Calculated properties

According to harmonic transition-state theory on RPBE//rev-vdW-DF2, CH4* → CH3* + H* on C49 TiSi2(021) (Si-terminated, a < c < b setting) (remark: the barrier may be too low, as DFT didn't follow the whole path) has a log10 k_fwd (s⁻¹) at 200 °C of -7.7, a log10 k_fwd (s⁻¹) at 300 °C of -4.7, a log10 k_fwd (s⁻¹) at 400 °C of -2.6, a base-10 logarithm of the per-site reverse rate constant in s⁻¹ at 300 °C and unit coverages of -3.5 and a log10 of the fraction of gas-phase collisions with the surface that lead to reaction at 300 °C of -17.8.

According to harmonic transition-state theory on RPBE//rev-vdW-DF2, the reaction MoOCl4* → MoOCl3* + Cl* on Mo(110) (remark: the saddle has no imaginary mode on a rigid slab; it probably has a faster way to split; the saddle is mainly another motion than the bond's breaking) has a log10 k_fwd (s⁻¹) at 200 °C of 12.3, a log10 k_fwd (s⁻¹) at 300 °C of 12.3, a log10 k_fwd (s⁻¹) at 400 °C of 12.3, a base-10 logarithm of the per-site reverse rate constant in s⁻¹ at 300 °C and unit coverages of 4.9 and a log10 of the fraction of gas-phase collisions with the surface that lead to reaction at 300 °C of 0.0.

According to harmonic transition-state theory on optB88-vdW//rev-vdW-DF2, the reaction CF3C(O)CHC(CF)O* → CC(O)CHC(CF3)O* + F* on Ru(0001) (remark: the same calculation in rev-vdW-DF2 missed its lab check on barriers) has a log10 k_fwd (s⁻¹) at 200 °C of 8.6, a log10 k_fwd (s⁻¹) at 300 °C of 9.4, a log10 k_fwd (s⁻¹) at 400 °C of 10.0 and a base-10 logarithm of the per-site reverse rate constant in s⁻¹ at 300 °C and unit coverages of 2.4.

At the harmonic transition-state theory on rev-vdW-DF2 level, the dissociation step *CHC → *CH + *C on the (111) facet of NiSi terminated by both Ni and Si (remark: this method missed its lab check on barriers; the saddle has no imaginary mode on a rigid slab; the surface itself rearranges; the barrier may be too low, as DFT didn't follow the whole path) shows a log10 k_fwd (s⁻¹) at 200 °C of -3.4, a log10 k_fwd (s⁻¹) at 300 °C of -0.5 and a log10 k_fwd (s⁻¹) at 400 °C of 1.5.

According to harmonic transition-state theory on r2SCAN+rVV10//rev-vdW-DF2, the reaction cyclo[C(C)CHCHCHCH]* → cyclo[C(C)CCHCHCH]* + H* on Rh(211) (remark: the same calculation in rev-vdW-DF2 missed its lab check on barriers; the slab's lower magnetic state isn't used) has a log10 k_fwd (s⁻¹) at 200 °C of 6.4, a log10 k_fwd (s⁻¹) at 300 °C of 7.6, a log10 k_fwd (s⁻¹) at 400 °C of 8.4 and a base-10 logarithm of the per-site reverse rate constant in s⁻¹ at 300 °C and unit coverages of 6.9.

At the harmonic transition-state theory on rev-vdW-DF2 level, scission of chemisorbed Ti(C6H6) into adsorbed Ti and adsorbed C6H6 on Al-terminated Al3Ti(110) (remark: this method missed its lab check on barriers; the saddle has no imaginary mode on a rigid slab) shows a log10 k_fwd (s⁻¹) at 200 °C of -10.9, a log10 k_fwd (s⁻¹) at 300 °C of -6.6, a log10 k_fwd (s⁻¹) at 400 °C of -3.5 and a base-10 logarithm of the per-site reverse rate constant in s⁻¹ at 300 °C and unit coverages of 8.6.

According to harmonic transition-state theory on rev-vdW-DF2, hydrogen transfer from adsorbed PH2 to the Si-terminated (10-11) surface of hexagonal MoSi2 to form adsorbed PH (remark: this method missed its lab check on barriers; the surface itself rearranges; the saddle is mainly another motion than the bond's breaking) has a log10 k_fwd (s⁻¹) at 200 °C of 5.6, a log10 k_fwd (s⁻¹) at 300 °C of 7.0 and a log10 k_fwd (s⁻¹) at 400 °C of 7.9.

At the harmonic transition-state theory on RPBE//rev-vdW-DF2 level, the reaction cyclo[CCCH2CH2CCHCH2CH]* → cyclo[CCCH2CH2CCCH2CH]* + H* on Ir(111) shows a log10 k_fwd (s⁻¹) at 200 °C of 6.3, a log10 k_fwd (s⁻¹) at 300 °C of 7.5, a log10 k_fwd (s⁻¹) at 400 °C of 8.4 and a base-10 logarithm of the per-site reverse rate constant in s⁻¹ at 300 °C and unit coverages of 6.1.

According to harmonic transition-state theory on RPBE//rev-vdW-DF2, the reaction Ta(CH3CH(CH2)CH3)I4* → TaI4* + CH3CH(CH2)CH3* on Al-terminated Al3Ta(110) has a log10 k_fwd (s⁻¹) at 200 °C of 11.5, a log10 k_fwd (s⁻¹) at 300 °C of 11.7, a log10 k_fwd (s⁻¹) at 400 °C of 11.9 and a base-10 logarithm of the per-site reverse rate constant in s⁻¹ at 300 °C and unit coverages of -1.7.

According to harmonic transition-state theory on r2SCAN+rVV10//rev-vdW-DF2, MoO2(NH2)Br2(ad) → MoO2(NH2)Br(ad) + Br(ad) on β-Mo2N(001) (Mo/N-terminated) (remark: the same calculation in rev-vdW-DF2 missed its lab check on barriers) has a log10 k_fwd (s⁻¹) at 200 °C of 11.3, a log10 k_fwd (s⁻¹) at 300 °C of 11.5, a log10 k_fwd (s⁻¹) at 400 °C of 11.6 and a base-10 logarithm of the per-site reverse rate constant in s⁻¹ at 300 °C and unit coverages of -0.3.